First-principles data

H diffusion along the coincidence interface of Ir(111) with TiN(001), 16:11 lattice match, 4.3° rotation, strains of 3.6% and 0.3% in TiN by r2SCAN (remark: this method missed its lab check; an idealized interface) → energy barrier for interstitial hydrogen migration parallel to [-101] 0.32 eV, energy barrier for interstitial hydrogen migration parallel to [1-21] 0.32 eV
H diffusion along the coincidence interface of Rh(111) with bcc Ta(110), heterointerface cell of 6:5 surface cells at 19.5°, Ta lattice strained to fit by -0.4% and -2.4% by RPBE (remark: the same calculation in r2SCAN missed its lab check; an idealized interface; the defect probably lies lower away from the interface) → energy barrier for interstitial hydrogen migration parallel to [-101] 0.41 eV, energy barrier for interstitial hydrogen migration parallel to [1-21] 0.41 eV